Calculated properties

MoWRhCo intermetallic [#47], SL with (m, n) = (1, 1)
functional: r2SCAN
mean distance from Mo to its 12 nearest neighbours: 2.685 Å